First-principles data

Compound & Symmetry & System & Method & Remark & Result & experiment \\
\hline
Ta5Zr & Cmmm, #65 & - & HSE12s & - & DOS within ~0.2 eV of EF 1.145 states/eV per atom & - \\
B33 NiTi & Cmcm & -1.5% biaxial strain in the (001) plane, other dimensions held & HSEsol & - & DOS within ~0.2 eV of EF 0.235 states/eV per atom; average vF 4.164 10⁵ m/s; energy relative to the unstrained structure 7.190 meV/atom; mean in-plane stress (negative in compression) -6.242 GPa & - \\
CGeSi2 & Fmm2, #42 & uniaxially strained by -1.6% along [001] & SCAN+rVV10 & - & DOS within ~0.2 eV of EF 0.031 states/eV per atom; energy relative to the unstrained structure 2.345 meV/atom; applied uniaxial stress (σ > 0 for tension) -2.869 GPa & - \\
Cd5Se4Te & R-3m & - & mTASK & - & DOS within ~0.2 eV of EF 0.088 states/eV per atom & - \\
body-centered tetragonal tin & I4/mmm, #139 & - & GGA-PBEsol & - & DOS within ~0.2 eV of EF 0.541 states/eV per atom; average vF 15.02 10⁵ m/s; VRH shear modulus G 12.65 GPa; E_VRH 35.26 GPa; elastic modulus C11 60.10 GPa; elastic modulus C12 49.89 GPa & Sn (I41/amd): Young's modulus 49.9 GPa (cast); Sn (β (tetragonal), I41/amd): shear modulus 20.6 GPa \\
CHf2N2Nb & Imm2, #44 & - & r²SCAN & - & DOS within ~0.2 eV of EF 0.299 states/eV per atom; free-carrier plasma energy averaged over all directions 6.468 eV; ⟨ρλ⟩ (orientational average) 9.728 10⁻¹⁶ Ω m² & - \\
NbRu3 & P63/mmc, #194 & - & MS0 & - & DOS within ~0.2 eV of EF 1.344 states/eV per atom & - \\
BaPtS & P63/mmc, #194 & - & HSE & - & DOS within ~0.2 eV of EF 0.039 states/eV per atom & - \\
InIrRhTi & I-4m2, #119 & - & optB88-vdW & - & DOS within ~0.2 eV of EF 0.324 states/eV per atom; average vF 5.870 10⁵ m/s & - \\
AlGa2PSb2 & P3m1, #156 & uniaxially strained by -1.5% along [1-100] & r2SCAN+SOC & - & DOS within ~0.2 eV of EF 0.022 states/eV per atom & - \\
Al2SiSnSr & P3m1, #156 & - & DFT-LDA & - & DOS within ~0.2 eV of EF 0.213 states/eV per atom & - \\
TiRh2Al3 & P4/mmm & - & MS-PBEl & - & DOS within ~0.2 eV of EF 0.400 states/eV per atom & - \\
Co3FeGa4 & P4/mmm, #123 & - & PBEsol+SOC & doubtful & DOS within ~0.2 eV of EF 0.734 states/eV per atom & - \\
C4TiV4 & I4/m, #87 & - & SG4 & - & DOS within ~0.2 eV of EF 0.573 states/eV per atom & - \\
AsHfPTa & P-6m2, #187 & - & r²SCAN & - & DOS within ~0.2 eV of EF 0.398 states/eV per atom & - \\
Nb4Ta3 & I4/mmm, #139 & - & r2SCAN+D3(BJ) & - & DOS within ~0.2 eV of EF 1.401 states/eV per atom & - \\
HfSi6TaZr & P2, #3 & - & vdW-DF-cx & - & DOS within ~0.2 eV of EF 0.273 states/eV per atom & - \\
CuRu4Ta3 & Pmmm, #47 & - & DFT-LDA & - & DOS within ~0.2 eV of EF 0.353 states/eV per atom & - \\
Ge7Pb & I-42m, #121 & - & GFN1-xTB (tight binding) & - & DOS within ~0.2 eV of EF 0.038 states/eV per atom; VRH shear modulus G 28.95 GPa; E_VRH 75.63 GPa; elastic modulus C11 95.60 GPa; elastic modulus C12 49.70 GPa; elastic modulus C13 50.34 GPa & - \\
AuCoSi2Sr2 & P-4m2, #115 & - & HSE12s & not the ground state & DOS within ~0.2 eV of EF 0.377 states/eV per atom; spin polarization near the Fermi level 2.15 %; highest spin magnetic moment among all atomic sites 2.010 μ_B & - \\
AlRuTa & P-62m, #189 & - & r²SCAN & - & DOS within ~0.2 eV of EF 0.382 states/eV per atom & - \\
GeIrLa & P63/mmc, #194 & - & DFT-LDA & - & DOS within ~0.2 eV of EF 0.797 states/eV per atom & - \\
AsTeY & P4/nmm, #129 & - & HSE & - & DOS within ~0.2 eV of EF 0.258 states/eV per atom & - \\
B2BaRh3 & P6/mmm, #191 & (0001)-plane biaxial strain: -2% & PBEsol+SOC & - & DOS within ~0.2 eV of EF 0.414 states/eV per atom & - \\
Pt2Se6Ti & P-3m1, #164 & at 8 gigapascals & HSE06+D3(BJ) & - & DOS within ~0.2 eV of EF 0.166 states/eV per atom & - \\
Al3RhSn2Y3 & P-62m, #189 & - & MS-B86bl & - & DOS within ~0.2 eV of EF 0.272 states/eV per atom & - \\
Mo2NiRh & Pmmm, #47 & - & DFT-LDA & - & DOS within ~0.2 eV of EF 0.783 states/eV per atom; average vF 3.614 10⁵ m/s & - \\
Mo2N4TaW & P-3m1, #164 & - & GGA-PBEsol & - & DOS within ~0.2 eV of EF 0.333 states/eV per atom; VRH shear modulus G 231.1 GPa; E_VRH 576.8 GPa; elastic modulus C11 652.0 GPa; elastic modulus C12 229.8 GPa; elastic modulus C13 220.0 GPa & - \\
ScCu2 & P6/mmm & - & GGA-PBEsol & - & DOS within ~0.2 eV of EF 0.707 states/eV per atom; average vF 4.300 10⁵ m/s; free-carrier plasma energy averaged over all directions 5.535 eV; in-plane Drude plasma frequency 6.005 eV; c-axis Drude plasma frequency 4.449 eV; ⟨ρλ⟩ (orientational average) 8.586 10⁻¹⁶ Ω m² & - \\
ZrPd2Cu & I4/mmm & - & r2SCAN+SOC & - & DOS within ~0.2 eV of EF 0.384 states/eV per atom; average vF 5.284 10⁵ m/s & - \\
L12 PdCu3 & Pm-3m & at 1.5 GPa & rSCAN & - & DOS within ~0.2 eV of EF 0.361 states/eV per atom; average vF 7.331 10⁵ m/s & - \\
AsLa4PSb2 & P2/m, #10 & - & HISS+SOC & - & DOS within ~0.2 eV of EF 0.050 states/eV per atom & - \\